Calculated properties

Q: What does Boltzmann transport at a constant relaxation time (r²SCAN's bands fitted to HSE06's, with spin-orbit coupling) give for lutetium monobismuthide (LuBi) (P-6m2)?
A: The complexity factor (p-type, 10²⁰ carriers/cm³, 600 K) is 11.0.

Q: What does r2SCAN give for Sr2PbTiO6 (P21/c)?
A: The cell volume per atom is 13.3 Å^3/atom.

Q: What does HSE06 give for InScSe3 (Fddd)?
A: The calculated band-gap energy is 1.58 eV.

Task: estimate the r²SCAN+rVV10 result for the (210) surface plane of As6S4 (P-4m2).
Answer: surface energy 0.09 J m-2